[r²SCAN+rVV10] TlPrHgTe3 (Pnma): density = 7.62 g/cm3, energy above the lowest-energy combination of other phases = 5 meV atom⁻¹